Q: What does r2SCAN molecular dynamics give for the recoil ejection of S from the surface of initially bare Cu(111), then modified (added S: 13.7 per nm²) (kick along the outward normal to the S atom, which has 4 S-Cu bonds to the surface and is outermost, 0.66 nm² cell at 0 K, one trajectory after a recoil of 7.492 eV)?
A: The rise of the S (at 8.14 fs) is 0.53 Å, the rise of the S (at 17.31 fs) is 1.07 Å, the rise of the S (at 26.71 fs) is 1.51 Å, the rise of the S (at 42.14 fs) is 2.03 Å, the rise of the S (at 63.4 fs) is 2.55 Å and the rise of the S (at 88.88 fs) is 3.02 Å.